formula, system, method, remark, Mo contribution to the conduction band minimum [%], energy of the minority-spin conduction band edge relative to the majority-spin edge [eV]
"α-Ga₂O₃:Mo (R-3c) with Mo_Ga on 6.25% of Ga sites, 2.6×10²¹ cm⁻³", "regularly spaced neutral dopants, constrained to the pristine r2SCAN cell, no SO coupling", LAK on r²SCAN geometries, not checked against measurements, 1.1, 0.053